Calculated properties

PuBr3 in P63/m
functional: DFT (PBEsol)
largest local magnetic moment (spin contribution): 5.053 μ_B

cubic perovskite SrTiO3
functional: LDA (VWN)
calculated minimum vertical band gap: 2.138 eV
experiment: smallest direct gap = 3.74 eV (photoelectrolysis quantum efficiency)

double perovskite NaLa2TaO6, +1.6% (100) biaxial strain
functional: PET-OMat-S (machine-learned potential)
energy relative to the unstrained structure: 4.322 meV atom⁻¹
average in-plane normal stress (+ tensile, − compressive): 2.893 GPa

orthorhombic ordered Si0.5Ge0.4Sn0.1 in #44, +2.4% uniaxial strain parallel to [001]
functional: HSEsol
calculated bandgap energy: 0.63 eV

trigonal ordered Mg0.5Zn0.5Se in #156
functional: PET-MAD-S 1.6 (machine-learned potential)
modulus of rigidity (Hill average): 21.55 GPa
Young's modulus (Voigt–Reuss–Hill average): 56.88 GPa
elastic constant C11: 83.06 GPa
elastic constant C12: 38.87 GPa
elastic constant C13: 33.31 GPa
elastic constant C33: 97.23 GPa

rhombohedral Ni2Se3 in #166
functional: SevenNet-l3i5 (machine-learned potential)
remark: doubtful: it includes the strain energy of another functional's geometry
E_f: -0.17 eV/atom

rhombohedral Li4Zn3 in #166, initial symmetry R-3m
functional: PET-OMAD-S (machine-learned potential)
total-energy difference E − E_I4/mmm: -31.69 meV atom⁻¹

triclinic ScAu3O6 in #2
functional: AM05
E_f: -0.89 eV/atom